Calculated properties

At the DFT (PBEsol) level, a (110)-oriented face-centered cubic Pt surface (4.2 Å film) shows an electronic density of states near the Fermi level (within about 0.2 eV) of 2.566 states/eV per atom.

According to DFT (PBE), a (101)-oriented tetragonal BaMn2As2 surface (space group I4/mmm) (7.5 Å film) (remark: not the ground state) has an electronic density of states near the Fermi level (within about 0.2 eV) of 0.691 states/eV per atom, a spin polarisation near the Fermi level of 9.27 % and a maximum local spin moment of 2.964 Bohr magnetons.

According to DFT (PBE), a (010)-oriented orthorhombic AlMo surface (space group Cmmm) (8.7 Å film) (remark: doubtful) has an electronic density of states near the Fermi level (within about 0.2 eV) of 0.945 states/eV per atom.

At the DFT (PBE) level, a (010)-oriented orthorhombic TiNiSi surface (5.5 Å film) shows an electronic density of states near the Fermi level (within about 0.2 eV) of 1.258 states/eV per atom.

According to DFT (PBEsol), a (001)-oriented monoclinic Pt2GeSi surface (space group P21) (5.4 Å film) has an electronic density of states near the Fermi level (within about 0.2 eV) of 0.276 states/eV per atom.

At the DFT (PBEsol) level, the (100) surface of PdNiSi2 (space group Pmn21) (5.1 Å film) (remark: doubtful) shows an electronic density of states near the Fermi level (within about 0.2 eV) of 0.379 states/eV per atom.

At the DFT (PBEsol) level, monoclinic MoCrSiGe (space group P21) shows an electronic density of states near the Fermi level (within about 0.2 eV) of 0.709 states/eV per atom, a spin polarisation near the Fermi level of 19.08 % and a maximum local spin moment of 1.540 Bohr magnetons.

According to DFT (r2SCAN), a (001)-oriented orthorhombic Ta2NbGe6 surface (space group C222) (6.8 Å film) has an electronic density of states near the Fermi level (within about 0.2 eV) of 0.904 states/eV per atom.